Simulation summary

* GeSb2S4 (space group I-4m2): AM05 volume 23 Å³ per atom